compound, symmetry, system, functional, remark, formation energy [eV per atom], experiment
ordered Mg0.25Zn0.75S0.5Se0.5, "P3m1, no. 156", -, PBEsol+D3, -, -0.9, -
6H-SiC, P63mc, started as P63mc, GGA-PBEsol, -, -0.3, "formation enthalpy -65.2 kJ/mol (6H, 298 K)"
AlOsBa2S6, "Fm-3m, no. 225", -, TPSS, -, -1.0, -
TaBGe2, R3m, -, revTPSS, doubtful: it includes the strain energy of another functional's geometry, 0.5, -
ordered Hf0.75Zr0.25O2, "Cmmm, no. 65", -, SevenNet-l3i5 (machine-learned potential), -, -3.4, -
MgSnO2, "P4mm, no. 99", -, rev-vdW-DF2, -, -1.9, -
stannite-type SnCdCu2Se4, -, -, PET-OMat-S (machine-learned potential), -, -0.4, -
KPb2Br5, I4/mcm, -, SCAN, doubtful: it includes the strain energy of another functional's geometry, -1.4, -